Simulation summary

| crystal | symmetry | method | elastic tensor component C44 [GPa] | elastic tensor component C55 [GPa] | elastic tensor component C66 [GPa] | elastic tensor component C14 [GPa] | elastic tensor component C15 [GPa] | elastic tensor component C16 [GPa] |
|---|---|---|---|---|---|---|---|---|
| W2O13P3 | P-1, no. 2 | r2SCAN+U | 41.1 | 27.1 | 26.2 | 16.1 | 5.7 | 1.8 |